reaction Mo(CH3C(CH2)(CH3)N)((CH3)3CN)(N(CH3)2)2* → Mo((CH3)3CN)(N(CH3)2)2* + CH3C(CH2)(CH3)N* on Si-terminated Mo5Si3(110) | optB88-vdW//rev-vdW-DF2 (remark: the same calculation in rev-vdW-DF2 missed its lab check) | activation energy from the adsorbed reactant: 0.99 eV
the reaction CHCCHC* → CCHCC* + H* on Ir(100) | r2SCAN+rVV10//rev-vdW-DF2 (remark: the same calculation in rev-vdW-DF2 missed its lab check) | activation energy from the adsorbed reactant: 1.02 eV
loss of one H atom from adsorbed PH<sub>3</sub> to the Al/Ru-terminated RuAl(110) surface, leaving PH<sub>2</sub>* and H* | r2SCAN+rVV10//rev-vdW-DF2 (remark: the same calculation in rev-vdW-DF2 missed its lab check; the saddle is mainly another motion than the bond's breaking; the slab's lower magnetic state isn't used) | activation energy from the adsorbed reactant: 0.04 eV | apparent activation energy relative to the gas-phase reactant: -1.87 eV
reaction Ni(Me-amd)2* → Ni(CH3NC(CH3)NCH2)(Me-amd)* + H* on Al/Ni-terminated NiAl(110) precovered with 5.5 C2H5 per nm², 1.64 nm² cell, Me-amd: N,N'-dimethylacetamidinate | rev-vdW-DF2 (remark: this method missed its lab check on clean surfaces' barriers; the layer rearranges into a lower form than its reference; the barrier may be far too high, as the path may not begin at the reactant's lowest pose; counts from the reactant's rearranged layer; the top may be too high, as its layer is in a higher form than the reactant's; the search may have missed a lower arrangement of the layer; getting through the layer probably has a higher barrier) | activation energy from the adsorbed reactant: 1.76 eV
SiCl<sub>2</sub>OCH<sub>3</sub>_ad → CH<sub>3</sub>O_ad + SiCl<sub>2</sub>_ad on ZrSi<sub>2</sub>(021) (Si-term., c < a < b) | r2SCAN+rVV10//rev-vdW-DF2 (remark: the same calculation in rev-vdW-DF2 missed its lab check) | activation energy from the adsorbed reactant: 1.21 eV
dissociation step *SiF(CH<sub>3</sub>)<sub>2</sub> → *SiFCH<sub>3</sub> + *CH<sub>3</sub> on the (111) facet of Pt | rev-vdW-DF2 (remark: this method missed its lab check) | activation energy from the adsorbed reactant: 0.42 eV
the reaction Al(CH3)2Cl* → Al(CH3)Cl* + CH3* on Al/Sc-terminated Al3Sc(111) precovered with 2.5 (MeCp) per nm², 2.03 nm² cell | rev-vdW-DF2 (remark: this method missed its lab check on clean surfaces' barriers; the surface itself rearranges; the layer rearranges into a higher form than its reference, and a lower one may exist; may include a further rebuilding of the surface) | activation energy from the adsorbed reactant: 0.59 eV
surface reaction Al(CH<sub>3</sub>)<sub>2</sub>Cl(ads) → Al(CH<sub>3</sub>)<sub>2</sub>(ads) + Cl(ads) on Al/Co-terminated CoAl(110) initially covered with CO at 6.6 per nm², 0.91 nm² surface supercell | r2SCAN+rVV10//rev-vdW-DF2 (remark: the same calculation in rev-vdW-DF2 missed its lab check on clean surfaces' barriers; the slab's lower magnetic state isn't used) | activation energy from the adsorbed reactant: 0.50 eV
reaction (EtCp)* → cyclo[C(CHCH3)CHCHCHCH]* + H* on Ni/Si-terminated NiSi(010) (axes b < a < c) | r2SCAN+rVV10//rev-vdW-DF2 (remark: the same calculation in rev-vdW-DF2 missed its lab check) | activation energy from the adsorbed reactant: 0.74 eV
NH<sub>3</sub>(ad) → NH<sub>2</sub>(ad) + H(ad) on EtCp/Mo(110) (EtCp precoverage 2.3 × 10¹⁴ cm⁻²), 1.75 nm² surface supercell | optB88-vdW//rev-vdW-DF2 (remark: the same calculation in rev-vdW-DF2 missed its lab check on clean surfaces' barriers) | activation energy from the adsorbed reactant: 0.66 eV | E<sub>a</sub> of the reverse step, with the products adsorbed apart as the reference: 1.73 eV
CH<sub>4</sub>* → CH<sub>3</sub>* + H* on θ-CuAl<sub>2</sub>(101) (Al/Cu-terminated) | RPBE//rev-vdW-DF2 | activation energy from the adsorbed reactant: 1.84 eV | apparent activation energy relative to the gas-phase reactant: 1.89 eV
the reaction Al(N(CH3)2)F2* → AlF2* + N(CH3)2* on Al-terminated D023-ZrAl3(110) | optB88-vdW//rev-vdW-DF2 (remark: the same calculation in rev-vdW-DF2 missed its lab check) | activation energy from the adsorbed reactant: 0.87 eV | apparent activation energy relative to the gas-phase reactant: -1.82 eV
dissociation of adsorbed Ta(CH<sub>3</sub>)<sub>3</sub>Cl<sub>2</sub> into adsorbed Ta(CH<sub>3</sub>)<sub>2</sub>Cl<sub>2</sub> and CH<sub>3</sub> on Si-terminated TaSi<sub>2</sub>(10-12) with 13.8 preadsorbed H atoms per nm², 1.53 nm² surface supercell | RPBE//rev-vdW-DF2 (remark: the surface itself rearranges; the reactant is unbound in this method, so this means little) | activation energy from the adsorbed reactant: 1.36 eV
scission of surface-bound CHNH<sub>2</sub> into surface-bound NH<sub>2</sub> and CH on the Si/Ti termination of Ti<sub>5</sub>Si<sub>3</sub>(0001) | rev-vdW-DF2 (remark: this method missed its lab check; the program warned about an electronic state) | activation energy from the adsorbed reactant: 0.72 eV
reaction Ru(dmbd)(CO)3* → Ru(dmbd)(CO)2* + CO* on Ru(0001) precovered with 3.8 CO per nm², 1.59 nm² cell, dmbd: 2,3-dimethylbutadiene | optB88-vdW//rev-vdW-DF2 (remark: the same calculation in rev-vdW-DF2 missed its lab check on clean surfaces' barriers; a ligand is bound by another atom than usual; an adsorbed state may be short-lived) | activation energy from the adsorbed reactant: 0.28 eV
reaction CoCp(CO)2* → CoCp(CO)* + CO* on Si-terminated CoSi2(111) precovered with 6.1 I per nm², 1.49 nm² surface supercell | RPBE//rev-vdW-DF2 (remark: the layer rearranges into a higher form than its reference, and a lower one may exist; the search may have missed a lower arrangement of the layer; the reactant is unbound in this method, so this means little) | activation energy from the adsorbed reactant: 3.69 eV